Computed values

crystal; space group; method; remark; highest zone-center phonon frequency [cm⁻¹]
W2TiC2Si; Amm2; PBEsol; without LO-TO splitting; 645